Relaxed structures from a DFT study of interstitial H near the interface of GeO2 on Ge(001)

They can include metastable forms and reference structures, such as a clean host or a free molecule. Learned potentials proposed many of the starting structures, and made any amorphous part.

A periodic cell (Ge124H7O63, charge -1), relaxed in r2SCAN:
194
Lattice="11.3532 0 0 0 11.3532 0 0.4811 -0.3806 28.5721" pbc="T T T"
O 8.222 1.922 0.02
O 3.633 3.202 0.051
H 4.29 9.287 0.085
H 2.854 2.632 0.223
O 4.978 5.501 0.438
O 5.804 0.548 0.618
O 8.647 8.272 0.852
H 11.129 5.348 1.063
Ge 2.018 7.425 1.32
Ge 9.786 9.569 1.335
Ge 0.891 0.621 1.388
Ge 7.212 1.356 1.373
Ge 4.287 4.162 1.363
Ge 3.83 9.173 1.526
Ge 10.162 4.299 1.613
Ge 7.519 7.166 1.69
Ge 0.155 2.604 2.734
Ge 2.844 5.545 2.742
Ge 0.188 8.425 2.667
Ge 2.898 11.178 2.662
Ge 8.578 11.193 2.729
Ge 5.844 2.84 2.755
Ge 5.71 8.324 2.855
Ge 8.72 5.582 3.062
Ge 4.405 1.258 4.064
Ge 10.009 1.277 4.167
Ge 1.461 4.119 4.182
Ge 4.348 6.846 4.241
Ge 1.534 9.829 4.207
Ge 7.14 9.83 4.189
Ge 7.204 4.147 4.311
Ge 10.196 7.055 4.269
Ge 2.979 2.7 5.513
Ge 8.631 2.674 5.642
Ge 2.936 8.354 5.602
Ge 8.642 8.442 5.584
Ge 11.431 11.221 5.601
Ge 5.787 11.27 5.609
Ge 5.766 5.519 5.708
Ge 0.163 5.561 5.675
Ge 1.537 1.307 6.964
Ge 10.055 4.132 7.033
Ge 7.232 7.002 7.008
Ge 4.373 9.807 6.995
Ge 7.214 1.278 7.069
Ge 4.349 4.069 7.063
Ge 1.571 6.956 7.091
Ge 10.037 9.824 7.059
Ge 0.148 2.717 8.429
Ge 8.63 5.567 8.418
Ge 5.812 8.41 8.432
Ge 2.945 11.236 8.389
Ge 5.798 2.69 8.473
Ge 2.979 5.528 8.494
Ge 11.467 8.384 8.453
Ge 8.639 11.234 8.493
Ge 7.227 4.155 9.84
Ge 1.56 9.813 9.829
Ge 4.353 1.273 9.851
Ge 10.094 1.304 9.874
Ge 1.545 4.112 9.899
Ge 4.421 6.973 9.872
Ge 10.041 6.96 9.866
Ge 7.211 9.809 9.897
Ge 8.677 2.774 11.242
Ge 5.745 -0.134 11.281
Ge 11.524 -0.139 11.268
Ge 2.985 2.695 11.31
Ge 5.823 5.539 11.292
Ge 11.464 5.546 11.281
Ge 2.994 8.42 11.257
Ge 8.636 8.377 11.301
Ge 7.176 1.378 12.567
Ge 1.564 6.989 12.633
Ge 1.597 1.237 12.722
Ge 4.398 4.139 12.731
Ge 10.076 4.143 12.742
Ge 7.211 6.954 12.726
Ge 10.107 9.797 12.675
Ge 4.358 9.816 12.768
Ge 8.602 -0.049 13.877
Ge 5.834 2.712 14.138
Ge 11.547 2.672 14.083
Ge 2.945 5.589 14.084
Ge 5.763 8.355 14.146
Ge 11.566 8.373 14.119
Ge 8.657 5.587 14.159
Ge 2.973 -0.131 14.271
Ge 7.3 9.845 15.31
Ge 10.042 1.229 15.361
Ge 1.613 4.1 15.493
Ge 4.509 1.251 15.645
Ge 7.245 4.15 15.568
Ge 10.165 6.947 15.555
Ge 4.26 7.004 15.616
Ge 1.546 9.759 15.721
Ge 9.154 8.925 16.565
Ge 10.872 10.744 16.703
Ge 8.939 2.865 16.779
Ge 3.331 3.02 16.914
Ge 11.344 5.255 16.885
Ge 5.628 5.447 16.883
Ge 6.024 11.123 16.896
O 10.095 4.077 17.314
Ge 2.956 8.398 17.273
O 4.478 4.244 17.532
H 6.912 0.622 17.801
H 0.568 5.636 18.229
O 6.379 6.429 18.173
O 8.41 8.81 18.187
O 10.77 0.143 18.325
O 8.475 2.151 18.341
O 2.544 2.431 18.391
Ge 4.711 9.716 18.39
O 2.1 7.439 18.578
O 3.962 11.064 19.266
O 10.697 7.493 19.369
O 6.751 3.903 19.561
O 5.519 8.734 19.643
Ge 6.362 7.206 19.745
Ge 9.205 8.387 19.681
O 1.103 9.76 19.682
Ge 8.268 3.035 19.823
Ge 0.981 8.02 19.803
Ge 11.057 10.799 19.889
Ge 2.625 2.94 20.059
O 9.636 4.056 20.171
O 3.863 4.142 20.304
O 1.134 3.757 20.417
O 7.967 7.444 20.453
O 9.712 9.846 20.521
Ge 5.522 4.396 20.729
Ge 3.999 0.224 20.922
O 11.461 0.773 20.909
O 5.638 6.126 20.933
O 2.87 1.542 21.073
O 8.082 1.927 21.16
O 5.631 0.727 21.305
Ge 10.983 3.934 21.276
O 1.331 7.61 21.465
O 3.55 10.229 21.924
Ge 6.616 1.912 22.119
O 10.962 5.466 22.065
O 5.914 3.522 22.196
Ge 11.217 1.135 22.601
O 10.707 2.799 22.563
O 5.732 8.411 22.594
Ge 0.527 6.745 22.771
O 10.011 0.065 23.204
Ge 4.486 9.511 23.206
O 1.276 0.985 23.613
O 3.329 2.922 23.58
O 10.563 7.588 23.602
O 7.06 1.519 23.742
O 7.794 6.484 23.738
Ge 6.196 7.222 23.828
O 1.814 6.247 23.85
H 3.89 3.56 24.036
O 4.764 6.181 24.04
O 5.124 10.859 24.116
O 3.296 8.654 24.161
Ge 2.08 2.211 24.569
Ge 9.345 6.795 24.61
Ge 3.252 6.956 24.592
Ge 6.654 0.1 24.673
O 8.027 10.359 24.678
Ge 9.619 -0.232 24.891
O 0.931 3.461 24.962
O 10.072 5.295 25.15
O 6.141 8.337 25.191
O 10.784 9.944 25.429
H 9.58 1.011 25.756
O 2.869 1.351 25.857
Ge 11.225 4.311 26.045
O 8.915 7.84 25.962
O 6.533 0.686 26.315
O 3.098 6.707 26.311
Ge 7.258 8.108 26.509
O 10.29 3.059 26.84
O 0.454 7.716 26.863
Ge 11.532 9.435 26.905
O 1.791 10.104 26.916
Ge 2.773 0.17 27.124
O 6.695 6.567 27.081
O 0.878 5.105 27.237
O 4.312 10.729 27.358
Ge 1.739 6.644 27.459
O 7.012 9.471 27.563
Ge 6.025 10.948 27.578
O 7.869 4.102 27.859
Ge 9.309 3.183 28.309
O 10.584 9.902 28.295
O 2.166 1.06 28.501
Ge 7.067 5.55 28.458

A periodic cell (Ge124H7O63, net moment 1 μB), relaxed in r2SCAN:
194
Lattice="11.3532 0 0 0 11.3532 0 0.4811 -0.3806 28.5721" pbc="T T T"
H 4.343 9.249 0.037
H 2.761 3.114 0.101
O 5.025 5.06 0.131
O 5.834 0.553 0.615
O 3.43 2.813 0.729
O 8.617 8.273 0.81
H 11.179 5.356 1.056
Ge 7.248 1.374 1.326
Ge 2.024 7.417 1.285
Ge 9.798 9.51 1.351
Ge 1.124 0.858 1.473
Ge 4.379 4.118 1.48
Ge 3.861 9.126 1.466
Ge 10.165 4.326 1.552
Ge 7.486 7.143 1.651
Ge 2.933 5.604 2.735
Ge 0.206 8.385 2.676
Ge 2.988 11.111 2.656
Ge 8.608 11.197 2.689
Ge 0.099 2.673 2.779
Ge 5.931 2.806 2.812
Ge 5.728 8.334 2.849
Ge 8.732 5.592 3.025
Ge 4.436 1.265 4.074
Ge 10.011 1.261 4.173
Ge 1.542 4.144 4.153
Ge 1.539 9.826 4.189
Ge 7.167 9.845 4.166
Ge 7.254 4.165 4.329
Ge 4.379 6.888 4.273
Ge 10.208 7.034 4.268
Ge 3.004 2.699 5.514
Ge 2.954 8.38 5.613
Ge 8.662 8.445 5.57
Ge 0.103 11.226 5.597
Ge 5.802 11.254 5.61
Ge 8.66 2.681 5.655
Ge 0.192 5.545 5.658
Ge 5.794 5.531 5.712
Ge 1.558 1.311 6.965
Ge 10.091 4.128 7.039
Ge 7.257 7.012 7.01
Ge 4.392 9.811 7.012
Ge 10.054 9.825 7.05
Ge 7.226 1.283 7.063
Ge 4.376 4.078 7.059
Ge 1.586 6.959 7.079
Ge 2.966 -0.109 8.395
Ge 0.172 2.715 8.438
Ge 8.658 5.572 8.413
Ge 5.833 8.41 8.439
Ge 11.481 8.382 8.447
Ge 5.815 2.693 8.473
Ge 2.994 5.533 8.487
Ge 8.652 11.235 8.485
Ge 7.248 4.16 9.833
Ge 1.575 9.814 9.824
Ge 4.369 1.28 9.857
Ge 10.107 1.304 9.872
Ge 1.565 4.117 9.901
Ge 4.437 6.973 9.872
Ge 10.058 6.963 9.868
Ge 7.228 9.814 9.9
Ge 8.69 2.775 11.24
Ge 5.762 -0.13 11.284
Ge 11.536 -0.142 11.265
Ge 3.001 2.7 11.314
Ge 5.839 5.539 11.289
Ge 11.48 5.549 11.282
Ge 3.007 8.422 11.254
Ge 8.651 8.38 11.303
Ge 7.19 1.383 12.57
Ge 1.577 6.994 12.633
Ge 1.608 1.238 12.718
Ge 4.414 4.142 12.734
Ge 10.089 4.144 12.741
Ge 7.223 6.956 12.725
Ge 10.121 9.799 12.679
Ge 4.371 9.818 12.767
Ge 8.617 -0.045 13.879
Ge 5.845 2.714 14.142
Ge 11.556 2.67 14.081
Ge 2.957 5.593 14.081
Ge 5.773 8.355 14.145
Ge 11.577 8.374 14.122
Ge 8.669 5.588 14.159
Ge 2.982 -0.13 14.271
Ge 7.311 9.847 15.305
Ge 10.052 1.232 15.367
Ge 1.621 4.104 15.484
Ge 4.515 1.254 15.647
Ge 7.255 4.154 15.569
Ge 10.174 6.949 15.558
Ge 4.266 7.007 15.616
Ge 1.552 9.762 15.724
Ge 9.162 8.928 16.567
Ge 10.881 10.75 16.715
Ge 8.946 2.869 16.784
Ge 3.331 3.026 16.912
Ge 11.353 5.254 16.886
Ge 5.634 5.448 16.881
Ge 6.031 11.122 16.889
O 10.105 4.077 17.32
Ge 2.957 8.397 17.276
O 4.484 4.244 17.527
H 6.919 0.62 17.795
H 0.588 5.632 18.224
O 6.38 6.431 18.171
O 8.408 8.812 18.183
O 10.785 0.146 18.338
O 8.473 2.147 18.34
O 2.516 2.46 18.382
Ge 4.715 9.718 18.38
O 2.104 7.436 18.58
O 3.97 11.08 19.24
O 10.694 7.492 19.353
O 6.746 3.899 19.554
O 5.52 8.741 19.637
Ge 6.361 7.212 19.741
Ge 9.203 8.386 19.677
O 1.109 9.752 19.689
Ge 8.257 3.024 19.826
Ge 0.975 8.012 19.801
Ge 11.063 10.791 19.9
Ge 2.609 2.951 20.054
O 9.633 4.03 20.183
O 3.854 4.146 20.296
O 1.127 3.768 20.45
O 7.965 7.446 20.451
O 9.713 9.84 20.522
Ge 5.514 4.402 20.714
Ge 3.981 0.228 20.9
O 11.462 0.751 20.942
O 5.635 6.131 20.928
O 2.844 1.538 21.05
O 8.059 1.919 21.163
O 5.605 0.722 21.321
Ge 10.969 3.915 21.299
O 1.297 7.593 21.468
O 3.524 10.227 21.89
Ge 6.588 1.921 22.114
O 10.918 5.447 22.091
O 5.901 3.535 22.188
Ge 11.216 1.11 22.631
O 10.708 2.775 22.591
O 5.71 8.414 22.564
Ge 0.477 6.743 22.773
O 10.021 0.025 23.239
Ge 4.455 9.507 23.172
O 3.376 2.861 23.52
O 10.51 7.59 23.606
O 1.267 0.972 23.67
O 7.011 1.531 23.745
O 7.753 6.455 23.716
Ge 6.159 7.204 23.78
H 3.901 3.57 23.912
O 1.756 6.257 23.871
O 4.721 6.166 23.994
O 3.261 8.646 24.116
O 5.058 10.844 24.129
Ge 2.113 2.23 24.54
Ge 9.297 6.768 24.599
Ge 3.222 6.956 24.558
Ge 6.582 0.117 24.666
O 7.957 10.381 24.691
Ge 9.554 -0.227 24.912
O 1.025 3.541 24.905
O 10.08 5.284 25.116
O 6.084 8.306 25.154
O 10.594 9.88 25.539
H 9.534 1.031 25.752
O 2.902 1.466 25.904
Ge 11.262 4.321 25.983
O 8.822 7.736 25.994
O 6.409 0.714 26.304
O 3.096 6.727 26.289
Ge 7.171 8.096 26.492
O 1.787 10.136 26.637
O 10.395 3.02 26.787
O 11.798 7.733 26.899
Ge 11.553 9.457 26.906
Ge 2.71 0.189 27.065
O 0.888 5.107 27.215
O 6.507 6.644 27.183
Ge 1.741 6.648 27.429
O 6.952 9.498 27.509
O 4.224 10.805 27.522
O 8.112 4.327 27.643
Ge 5.966 10.971 27.581
Ge 9.367 3.225 28.209
O 1.847 1.002 28.363
Ge 7.033 5.5 28.396
O 10.835 9.949 28.433
O 8.632 1.639 28.508

A periodic cell (Ge124H7O63, charge +1), relaxed in r2SCAN:
194
Lattice="11.3532 0 0 0 11.3532 0 0.4811 -0.3806 28.5721" pbc="T T T"
H 4.352 9.275 0.025
O 5.027 4.83 0.088
O 5.834 0.589 0.595
O 3.155 2.849 0.849
O 8.581 8.235 0.776
H 11.165 5.444 1.017
Ge 7.257 1.383 1.331
Ge 2.03 7.435 1.28
Ge 9.76 9.474 1.318
Ge 4.313 4.057 1.514
Ge 10.193 4.389 1.542
Ge 3.879 9.139 1.455
Ge 2.016 1.698 1.565
Ge 7.463 7.11 1.649
Ge 2.959 5.648 2.747
Ge 0.199 8.399 2.653
Ge 3.084 11.137 2.697
Ge 8.618 11.19 2.664
Ge 0.166 2.785 2.805
Ge 5.941 2.804 2.827
Ge 5.747 8.353 2.849
Ge 8.748 5.612 3.04
Ge 4.5 1.273 4.145
Ge 10.073 1.258 4.111
Ge 1.523 9.878 4.149
Ge 1.578 4.224 4.213
Ge 7.191 9.861 4.172
Ge 7.271 4.179 4.328
Ge 4.408 6.919 4.281
Ge 10.226 7.06 4.276
Ge 3.034 2.731 5.541
Ge 8.715 2.697 5.613
Ge 2.971 8.43 5.584
Ge 8.683 8.467 5.576
Ge 0.128 11.261 5.601
Ge 0.208 5.598 5.697
Ge 5.823 5.556 5.719
Ge 5.855 11.259 5.654
Ge 1.583 1.339 6.976
Ge 10.114 4.144 7.039
Ge 7.282 7.034 7.019
Ge 4.408 9.829 7.022
Ge 7.289 1.313 7.06
Ge 4.409 4.109 7.073
Ge 1.618 7.015 7.083
Ge 10.076 9.852 7.051
Ge 2.988 -0.086 8.403
Ge 0.193 2.737 8.445
Ge 8.679 5.587 8.416
Ge 5.85 8.425 8.446
Ge 8.684 -0.095 8.496
Ge 5.857 2.717 8.47
Ge 3.019 5.569 8.488
Ge 0.153 8.417 8.456
Ge 7.273 4.182 9.843
Ge 1.597 9.842 9.837
Ge 4.402 1.303 9.853
Ge 10.134 1.326 9.885
Ge 1.587 4.145 9.898
Ge 4.46 6.994 9.884
Ge 10.082 6.984 9.866
Ge 7.248 9.836 9.9
Ge 8.711 2.794 11.248
Ge 0.204 -0.121 11.277
Ge 5.782 -0.111 11.287
Ge 3.027 2.724 11.307
Ge 5.859 5.555 11.298
Ge 11.501 5.57 11.283
Ge 3.027 8.442 11.26
Ge 8.67 8.398 11.3
Ge 7.207 1.401 12.575
Ge 1.597 7.011 12.636
Ge 1.634 1.261 12.719
Ge 4.433 4.158 12.74
Ge 10.109 4.164 12.744
Ge 7.244 6.975 12.728
Ge 10.138 9.814 12.682
Ge 4.391 9.838 12.771
Ge 8.63 -0.031 13.88
Ge 11.577 2.689 14.08
Ge 2.974 5.608 14.084
Ge 0.24 8.386 14.122
Ge 5.789 8.37 14.149
Ge 5.86 2.727 14.15
Ge 8.686 5.605 14.161
Ge 3.001 -0.113 14.275
Ge 7.324 9.863 15.309
Ge 10.07 1.248 15.361
Ge 1.637 4.12 15.487
Ge 7.27 4.171 15.572
Ge 4.282 7.02 15.621
Ge 10.192 6.962 15.559
Ge 4.531 1.266 15.658
Ge 1.568 9.773 15.722
Ge 9.174 8.939 16.563
Ge 10.895 10.759 16.701
Ge 8.963 2.882 16.779
Ge 6.043 -0.224 16.901
Ge 3.341 3.04 16.917
Ge 11.367 5.264 16.889
Ge 5.645 5.458 16.89
O 10.121 4.085 17.324
Ge 2.964 8.402 17.283
O 4.495 4.255 17.535
H 6.93 0.623 17.81
H 0.604 5.637 18.229
O 6.383 6.435 18.188
O 8.415 8.814 18.176
O 10.807 0.154 18.325
O 8.479 2.157 18.331
O 2.514 2.484 18.387
Ge 4.72 9.722 18.388
O 2.112 7.432 18.584
O 3.972 11.089 19.243
O 10.693 7.486 19.353
O 6.74 3.898 19.557
Ge 9.207 8.39 19.671
O 5.513 8.745 19.654
O 1.119 9.742 19.688
Ge 8.256 3.028 19.817
Ge 6.365 7.22 19.755
Ge 0.975 8.002 19.8
Ge 11.075 10.785 19.879
Ge 2.613 2.972 20.058
O 9.629 4.035 20.184
O 3.851 4.174 20.312
O 1.134 3.779 20.488
O 7.968 7.463 20.46
O 9.723 9.846 20.509
Ge 5.517 4.409 20.722
Ge 3.981 0.238 20.9
O 11.481 0.744 20.923
O 5.657 6.135 20.954
O 2.87 1.567 21.064
O 8.057 1.913 21.149
Ge 10.957 3.909 21.306
O 5.608 0.684 21.361
O 1.274 7.58 21.475
O 3.507 10.245 21.9
Ge 6.592 1.913 22.105
O 10.895 5.421 22.139
O 5.892 3.519 22.189
Ge 11.195 1.089 22.602
O 10.682 2.75 22.581
O 5.713 8.431 22.588
Ge 0.454 6.735 22.779
O 10.015 -0.011 23.213
Ge 4.439 9.513 23.17
O 3.443 2.766 23.619
O 10.492 7.567 23.641
O 1.246 0.955 23.653
O 7.026 1.506 23.734
O 7.731 6.437 23.733
Ge 6.14 7.195 23.784
O 1.732 6.263 23.89
H 3.884 3.553 23.963
O 4.694 6.164 23.974
O 3.243 8.655 24.114
O 5.032 10.821 24.185
Ge 2.057 2.232 24.513
Ge 3.206 6.963 24.55
Ge 6.583 0.096 24.645
Ge 9.271 6.743 24.617
O 7.949 10.347 24.683
O 0.993 3.565 24.836
Ge 9.547 -0.261 24.882
O 10.03 5.253 25.166
O 6.054 8.256 25.192
O 10.623 9.869 25.508
H 9.529 0.994 25.73
O 2.635 1.496 26.015
Ge 11.268 4.322 25.973
O 8.79 7.702 26.024
O 6.415 0.695 26.289
O 3.102 6.762 26.288
Ge 7.135 8.033 26.53
O 1.796 10.013 26.673
O 10.486 2.992 26.84
O 11.759 7.668 26.911
Ge 11.509 9.385 26.897
Ge 2.718 0.072 26.967
O 0.94 5.072 27.189
O 6.454 6.604 27.259
Ge 1.754 6.629 27.424
O 6.926 9.463 27.525
O 8.146 4.329 27.632
O 4.225 10.875 27.573
Ge 5.998 10.964 27.574
H 1.241 1.536 28.064
Ge 9.39 3.231 28.219
O 1.769 0.803 28.427
Ge 6.983 5.403 28.423
O 10.802 9.924 28.406
O 8.67 1.642 28.526

A periodic cell (Ge124H7O63, net moment 1 μB), relaxed in r2SCAN:
194
Lattice="11.3532 0 0 0 11.3532 0 0.4811 -0.3806 28.5721" pbc="T T T"
O 4.997 4.828 0.113
H 4.351 9.273 0.069
O 5.781 0.568 0.59
O 3.153 2.824 0.825
O 8.567 8.224 0.796
H 11.138 5.423 1.023
Ge 7.205 1.364 1.318
Ge 2.024 7.434 1.29
Ge 9.751 9.47 1.317
Ge 1.963 1.646 1.446
Ge 4.272 4.024 1.518
Ge 10.175 4.354 1.538
Ge 3.858 9.164 1.493
Ge 7.443 7.107 1.667
Ge 0.187 8.394 2.66
Ge 3.048 11.175 2.711
Ge 8.595 11.185 2.656
Ge 0.174 2.745 2.763
Ge 5.91 2.785 2.835
Ge 2.936 5.631 2.752
Ge 5.727 8.35 2.867
Ge 8.736 5.591 3.033
Ge 10.064 1.258 4.095
Ge 4.484 1.252 4.164
Ge 1.546 4.193 4.2
Ge 1.516 9.875 4.154
Ge 7.181 9.855 4.179
Ge 7.253 4.164 4.324
Ge 4.388 6.902 4.285
Ge 10.211 7.043 4.272
Ge 3.016 2.721 5.54
Ge 8.702 2.684 5.609
Ge 2.954 8.417 5.587
Ge 8.672 8.454 5.577
Ge 0.107 11.251 5.597
Ge 5.807 5.54 5.72
Ge 0.196 5.579 5.692
Ge 5.847 11.252 5.667
Ge 1.564 1.328 6.975
Ge 10.097 4.133 7.038
Ge 7.266 7.022 7.018
Ge 4.394 9.817 7.024
Ge 7.28 1.304 7.067
Ge 4.39 4.096 7.076
Ge 1.601 7 7.083
Ge 10.062 9.842 7.053
Ge 2.971 -0.096 8.404
Ge 0.176 2.728 8.447
Ge 8.664 5.577 8.418
Ge 5.835 8.414 8.45
Ge 8.673 -0.105 8.503
Ge 5.842 2.707 8.473
Ge 3.004 5.559 8.492
Ge 11.492 8.406 8.457
Ge 7.258 4.173 9.848
Ge 1.583 9.831 9.84
Ge 4.386 1.293 9.856
Ge 10.121 1.317 9.891
Ge 1.572 4.136 9.902
Ge 4.445 6.984 9.89
Ge 10.067 6.974 9.869
Ge 7.233 9.826 9.904
Ge 0.192 -0.13 11.284
Ge 5.768 -0.12 11.292
Ge 3.011 2.714 11.312
Ge 8.698 2.786 11.254
Ge 5.845 5.547 11.304
Ge 11.486 5.562 11.29
Ge 3.013 8.434 11.267
Ge 8.656 8.389 11.306
Ge 7.195 1.392 12.582
Ge 1.581 7.005 12.645
Ge 1.62 1.252 12.728
Ge 4.417 4.15 12.745
Ge 7.23 6.967 12.735
Ge 10.124 9.807 12.688
Ge 10.096 4.157 12.752
Ge 4.376 9.83 12.779
Ge 8.62 -0.038 13.89
Ge 11.562 2.68 14.091
Ge 2.959 5.6 14.091
Ge 11.578 8.383 14.134
Ge 5.846 2.721 14.154
Ge 8.674 5.599 14.17
Ge 5.776 8.364 14.157
Ge 2.986 -0.121 14.285
Ge 7.313 9.856 15.318
Ge 10.057 1.24 15.377
Ge 1.623 4.113 15.497
Ge 7.256 4.164 15.577
Ge 4.266 7.014 15.628
Ge 10.177 6.958 15.573
Ge 4.518 1.26 15.663
Ge 1.551 9.769 15.738
Ge 9.162 8.938 16.581
Ge 10.883 10.76 16.733
Ge 8.943 2.875 16.79
Ge 3.329 3.032 16.926
Ge 11.352 5.258 16.9
Ge 5.633 5.455 16.893
Ge 6.028 11.122 16.905
O 10.103 4.081 17.327
Ge 2.949 8.394 17.294
O 4.485 4.249 17.537
H 6.913 0.616 17.817
H 0.587 5.626 18.242
O 6.375 6.438 18.184
O 8.401 8.82 18.193
O 8.46 2.15 18.34
O 10.793 0.153 18.357
O 2.509 2.468 18.394
Ge 4.705 9.718 18.394
O 2.098 7.426 18.596
O 3.958 11.085 19.245
O 10.681 7.489 19.351
O 6.738 3.903 19.563
Ge 9.196 8.389 19.685
O 5.51 8.744 19.653
O 1.105 9.738 19.691
Ge 8.245 3.018 19.832
Ge 6.354 7.215 19.756
Ge 0.961 7.999 19.815
Ge 11.069 10.787 19.916
Ge 2.603 2.957 20.068
O 9.63 4.01 20.186
O 3.845 4.158 20.3
O 1.12 3.765 20.475
O 7.958 7.452 20.463
O 9.714 9.839 20.531
Ge 5.505 4.403 20.724
Ge 3.97 0.225 20.908
O 5.632 6.132 20.942
O 11.488 0.732 20.966
O 2.855 1.551 21.07
O 8.041 1.908 21.164
O 5.598 0.7 21.334
Ge 10.955 3.895 21.317
O 1.253 7.584 21.488
O 3.504 10.217 21.884
Ge 6.572 1.911 22.118
O 10.886 5.428 22.105
O 5.884 3.525 22.192
O 10.684 2.746 22.597
O 5.695 8.413 22.587
Ge 11.224 1.09 22.655
Ge 0.43 6.731 22.792
O 10.037 -0.012 23.246
Ge 4.423 9.496 23.175
O 3.397 2.82 23.604
O 10.455 7.567 23.624
O 1.273 0.963 23.695
O 7.713 6.428 23.72
O 6.984 1.521 23.751
Ge 6.123 7.183 23.789
O 1.708 6.25 23.894
H 3.926 3.509 24.027
O 4.679 6.147 23.976
O 3.224 8.627 24.101
O 5.02 10.827 24.142
Ge 2.096 2.219 24.595
Ge 9.248 6.733 24.619
Ge 3.188 6.941 24.555
O 7.919 10.349 24.639
Ge 6.555 0.094 24.654
Ge 9.519 -0.28 24.902
O 0.986 3.532 24.885
O 10.05 5.253 25.114
O 6.034 8.245 25.194
O 10.486 9.785 25.555
H 9.501 0.972 25.752
O 2.798 1.494 26.023
Ge 11.243 4.308 25.984
O 8.745 7.637 26.047
H 4.125 4.105 26.194
O 6.405 0.674 26.3
O 3.084 6.736 26.292
Ge 7.1 8.018 26.546
O 1.705 10.157 26.499
O 10.379 3.009 26.797
O 11.784 7.716 26.921
Ge 11.516 9.437 26.894
Ge 2.65 0.134 27.09
O 0.874 5.097 27.21
O 6.394 6.607 27.29
Ge 1.73 6.631 27.431
O 6.916 9.458 27.523
O 4.192 10.759 27.483
Ge 5.932 10.933 27.566
O 8.113 4.349 27.657
Ge 9.353 3.224 28.216
Ge 6.945 5.409 28.447
O 10.791 9.916 28.419
O 1.769 0.645 28.513
O 8.6 1.649 28.52
